Simulation summary

HSE06 run on ZnTe in F-43m, Cl on Te's site next to Cl on Te's site (remark: the host may rearrange around Cl_Te–Cl_Te(0); the host may rearrange around Cl_Te(-1)) finished: E_bind (Cl_Te^{-1} + Cl_Te^{+1} ⇌ (Cl_Te–Cl_Te)^{0}, > 0 is attractive) = 0.84 eV
HSE06 run on w-AlN, substitutional germanium on the aluminum site paired with substitutional yttrium on the aluminum site (remark: the host may rearrange around Ge_Al–Y_Al(-2); some electrons of Ge_Al–Y_Al(-2) may be the host's own; a lower state of Ge_Al–Y_Al(-2) may be missing) finished: E_bind (Fermi level at the conduction band minimum, > 0 is attractive) = 0.41 eV
HSE06 run on CaF2 in No. 225, substitutional lanthanum on the calcium site paired with a vacancy on the fluorine sublattice (remark: La_Ca–v_F(+2) is lower with its parts further apart) finished: E_bind (La_Ca^{+1} + V_F^{+1} ⇌ (La_Ca–V_F)^{+2}, > 0 is attractive) = -0.88 eV
r2SCAN run on monoclinic ZrO2, substitutional germanium on the zirconium site paired with substitutional germanium on the zirconium site finished: E_bind (Ge_Zr^{0} + Ge_Zr^{+1} ⇌ (Ge_Zr–Ge_Zr)^{+1}, > 0 is attractive) = 0.50 eV, E_bind (Ge_Zr^{0} + Ge_Zr^{0} ⇌ (Ge_Zr–Ge_Zr)^{0}, > 0 is attractive) = 0.36 eV, E_bind (Ge_Zr^{-2} + Ge_Zr^{0} ⇌ (Ge_Zr–Ge_Zr)^{-2}, > 0 is attractive) = 0.44 eV, E_bind (Ge_Zr^{-2} + Ge_Zr^{-2} ⇌ (Ge_Zr–Ge_Zr)^{-4}, > 0 is attractive) = -0.38 eV
HSE06 run on 4H-SiC in P63mc, Be on Si's site next to O on C's site finished: E_bind (Be_Si^{-2} + O_C^{+2} ⇌ (Be_Si–O_C)^{0}, > 0 is attractive) = 3.51 eV
r2SCAN run on α-GaN, substitutional iron on the gallium site paired with interstitial fluorine (remark: Fe_Ga–F_i(+1) can rearrange into a lower defect; Fe_Ga–F_i can rearrange into a lower defect; F_i can rearrange into a lower defect) finished: E_bind (Fe_Ga^{0} + F_i^{+1} ⇌ (Fe_Ga–F_i)^{+1}, > 0 is attractive) = 0.89 eV
PBE0 run on α-Al2O3 in R-3c, C on Al's site next to a vacancy of Al (remark: v_Al(+2) can rearrange into a lower defect; the host may rearrange around v_Al(+2); v_Al can rearrange into a lower defect) finished: E_bind (C_Al^{+1} + V_Al^{+2} ⇌ (C_Al–V_Al)^{+3}, > 0 is attractive) = 0.70 eV
r2SCAN run on zinc-blende AlAs in No. 216, substitutional silicon on the aluminum site paired with substitutional tellurium on the arsenic site finished: E_bind (Si_Al^{+1} + Te_As^{+1} ⇌ (Si_Al–Te_As)^{+2}, > 0 is attractive) = -0.55 eV